Calculated properties

[r²SCAN] Rb4Ag12Al8Cl in No. 44, no spin: theoretical bandgap = 0.0 eV
[the study of doping limits (r²SCAN+rVV10, against HSE06's band edges)] monoclinic GeAs in C2/m: upper limit of the Fermi level under n-type doping, measured down from the CBM = 0.04 eV, p-type doping limit relative to the valence band maximum = -0.53 eV
[an optimally tuned hybrid (PBE-based)] CuSbS3 in No. 148: SR exact-exchange weight from optimal tuning = 20.9 %, quadratic spread of the Wannier function used to tune the functional = 2.21 Å²
[G0W0 from r²SCAN] K2ZnGe2O6 in C2221, start: r²SCAN: minimum over k of E_c(k) − E_v(k) in r2SCAN-based G0W0 = 6.00 eV, E_g,dir − E_g (G0W0 on r2SCAN) = 0.00 eV
[r²SCAN+rVV10] PbTb2Te4(0 0 1) slab in No. 10 (remark: may be polar): surface energy γ = 0.7 J/m^2
[r²SCAN] V4Al5 in C2/m, (20-1) surface: surface energy γ = 1.8 J/m^2
[r²SCAN] ordered Ge0.5Si0.5O2 in No. 65: magnetization M = 0.0 Bohr magnetons per atom
[rev-vdW-DF2] TiSn15H64 in No. 1: magnetization M = 0.0 Bohr magnetons per atom